Computed values

ordered W0.75Mo0.25O3 (P4, #75), (100) in-plane biaxial strain of -1% by PET-OMat-S (machine-learned potential) → mean atomic volume 14.0 A^3/atom
HfMo3N4 (C2/m, #12), +2.4% strain applied along the [100] axis by MACE-MPA-0 (machine-learned potential) → strain energy E_s 7.634 meV/atom, uniaxial normal stress (compression negative) 9.347 GPa
CuAgCl2 (P4/mmm, #123) by PBEsol → mean atomic volume 18.2 A^3/atom
Ti2Nb2VN5 (I4mm, #107) by BLYP → mean atomic volume 10.4 A^3/atom
SbSe2 (C2/c, #15) by PBEsol → D_calc 5.613 g/cm³, average distance from each atom to its closest neighbor 2.698 Å, lattice constant a 15.84 Å, cell parameter along the b axis 5.532 Å, cell length c 7.552 Å, interaxial angle β in the conventional cell 90.39 degrees
ordered Ge0.2Si0.8 (R3m, #160), +1% strain applied along the [0001] axis by Tersoff (force field) → mean atomic volume 20.6 A^3/atom
HfMoN2 (P-6m2) by PBEsol → lattice constant a 2.929 Å, cell length c 5.765 Å, D_calc 11.73 g/cm³, average distance from each atom to its closest neighbor 2.189 Å, shortest bond length from Mo to its first coordination sphere 2.156 Å, longest Mo–neighbour distance in the first coordination sphere 2.156 Å
ordered Mo0.5W0.5S2, atomically thin sheet, +4.5% in-plane uniaxial strain perpendicular to the shortest lattice vector by PBE → effective mass of electrons 0.36 m0